Within optB88-vdW//rev-vdW-DF2, the reaction Ru(C6H6)(tmm)* → Ru(C6H6)* + tmm* on Ru(0001) precovered with 10.1 O per nm² (1.59 nm² cell, tmm: trimethylenemethane) (remark: the same calculation in rev-vdW-DF2 missed its lab check on clean surfaces' barriers; the path may rise further; only an estimate, as no saddle converged) is found to have an E_TS − E_IS, with the adsorbed reactant as initial state of 0.62 eV and an apparent activation barrier, referenced to the gas-phase reactant of -0.59 eV.
the reaction Al(C2H5)2(EtCp)* → Al(C2H5)(EtCp)* + C2H5* on Al-terminated Ni2Al3(10-11) was studied in optB88-vdW//rev-vdW-DF2 (remark: the same calculation in rev-vdW-DF2 missed its lab check; an adsorbate's ring lies on the surface, and has nearly left its metal), where its E_TS − E_IS, with the adsorbed reactant as initial state equals 0.76 eV.
the reaction CHCCHC* → CCHCC* + H* on Al/Ru-terminated RuAl(110) was studied in optB88-vdW//rev-vdW-DF2 (remark: the same calculation in rev-vdW-DF2 missed its lab check), where its E_TS − E_IS, with the adsorbed reactant as initial state equals 0.80 eV.
Within r2SCAN+rVV10//rev-vdW-DF2, the reaction Al(dmap)Cl* → Al(dmap)* + Cl* on Al-terminated NiAl(100) (dmap: 1-dimethylamino-2-propoxide) (remark: the same calculation in rev-vdW-DF2 missed its lab check) is found to have an E_TS − E_IS, with the adsorbed reactant as initial state of 0.14 eV.
Within optB88-vdW//rev-vdW-DF2, the bond scission of adsorbed SiF3 that gives SiF2* and F* on iridium (100) (remark: the same calculation in rev-vdW-DF2 missed its lab check) is found to have an E_TS − E_IS, with the adsorbed reactant as initial state of 1.29 eV.
the reaction Ni(iPr-dad)2* → Ni(iPr-dad)* + iPr-dad* on Ni/Si-terminated NiSi(010) (axes b < a < c) (iPr-dad: 1,4-diisopropyl-1,4-diazabutadiene) was studied in r2SCAN+rVV10//rev-vdW-DF2 (remark: the same calculation in rev-vdW-DF2 missed its lab check; the surface itself rearranges; the barrier may be far too high, as the path may not begin at the reactant's lowest pose; the saddle is mainly another motion than the bond's breaking), where its E_TS − E_IS, with the adsorbed reactant as initial state equals 0.71 eV and its apparent activation barrier, referenced to the gas-phase reactant equals -3.19 eV.
Within RPBE//rev-vdW-DF2, the elementary step Si3H8* → SiH3SiH2SiH2* + H* on CoSi(100) (Co/Si termination, Si precoverage 13.7 nm⁻²) (surface cell area 1.17 nm²) (remark: the reactant is unbound in this method, so this means little) is found to have an E_TS − E_IS, with the adsorbed reactant as initial state of 0.87 eV.
Within RPBE//rev-vdW-DF2, the reaction Rh(cod)(Cp)* → Rh(Cp)* + cod* on Rh(211) precovered with 7.9 O per nm² (1.78 nm² cell, cod: 1,5-cyclooctadiene) (remark: the surface itself rearranges; the layer rearranges into a higher form than its reference, and a lower one may exist; an adsorbate's ring lies on the surface, and has nearly left its metal; DFT didn't follow the whole path; the reactant is unbound in this method, so this means little; the top lies below the separated reactants or products) is found to have an E_TS − E_IS, with the adsorbed reactant as initial state of -1.04 eV.
Within optB88-vdW//rev-vdW-DF2, the dissociation of Si3H8* into SiH3SiH2* and SiH3* on the Si-terminated NbSi2(10-12) slab precovered by CH3O at 7.8 per nm² (surface cell area 1.53 nm²) (remark: the same calculation in rev-vdW-DF2 missed its lab check on clean surfaces' barriers; the surface itself rearranges; an adsorbed state may be short-lived; it may split as it lands; only an estimate, as no saddle converged) is found to have an E_TS − E_IS, with the adsorbed reactant as initial state of 2.58 eV.
Within rev-vdW-DF2, the reaction CH3CH* → CH3* + CH* on Sc/Si-terminated ScSi(010) (axes c < a < b) (remark: this method missed its lab check) is found to have an E_TS − E_IS, with the adsorbed reactant as initial state of 0.94 eV.
Within RPBE//rev-vdW-DF2, the reaction Co(Me-amd)2* → Co(CH3NC(CH2)NCH3)(Me-amd)* + H* on Si-terminated CoSi2(111) precovered with 6.1 I per nm² (1.49 nm² cell, Me-amd: N,N'-dimethylacetamidinate) (remark: an adsorbed state may be short-lived; the surface itself rearranges; the search may have missed a lower arrangement of the layer; the reactant is unbound in this method, so this means little) is found to have an E_TS − E_IS, with the adsorbed reactant as initial state of 2.50 eV.
the reaction MoO2I2* → MoOI2* + O* on Mo(110) precovered with 10.7 NH per nm² (1.12 nm² cell) was studied in r2SCAN+rVV10//rev-vdW-DF2 (remark: the same calculation in rev-vdW-DF2 missed its lab check on clean surfaces' barriers; the layer rearranges into a higher form than its reference, and a lower one may exist; the saddle has no imaginary mode on a rigid slab), where its E_TS − E_IS, with the adsorbed reactant as initial state equals 0.35 eV.
Within rev-vdW-DF2, the reaction Al(CH3CH(CH2)CH3)3* → Al(CH3CH(CH2)CH3)2* + CH3CH(CH2)CH3* on Al/Sc-terminated Al3Sc(111) precovered with 2.5 CH3CH(CH2)CH3 per nm² (surface cell area 2.03 nm²) (remark: this method missed its lab check on clean surfaces' barriers) is found to have an E_TS − E_IS, with the adsorbed reactant as initial state of 0.32 eV and a transition-state destabilization relative to the clean surface, both energies referenced to the gas (positive = less stable) of 0.43 eV.
Within RPBE//rev-vdW-DF2, the reaction Hf(N(CH3)2)2(NH3)(Cp)* → Hf(N(CH3)2)2(NH2)(Cp)* + H* on Hf/N-terminated HfN(100) (remark: the barrier may be too low, as DFT didn't follow the whole path) is found to have an E_TS − E_IS, with the adsorbed reactant as initial state of 0.83 eV.
H transfer to the surface (SiH3N(CH3)2* → SiH2N(CH3)2* + H*) on the Si-terminated TaSi2(10-12) slab with a preadsorbed I layer of 6.5 atoms nm⁻² (surface cell area 1.53 nm²) was studied in optB88-vdW//rev-vdW-DF2 (remark: the same calculation in rev-vdW-DF2 missed its lab check on clean surfaces' barriers; the surface itself rearranges; an adsorbed state may be short-lived; it may split as it lands; the search may have missed a lower arrangement of the layer), where its E_TS − E_IS, with the adsorbed reactant as initial state equals 2.07 eV.
Within r2SCAN+rVV10//rev-vdW-DF2, the bond scission of adsorbed CH2CHCH2O that gives CH2CHCHO* and H* on nickel (111) (remark: the same calculation in rev-vdW-DF2 missed its lab check) is found to have an E_TS − E_IS, with the adsorbed reactant as initial state of 0.57 eV.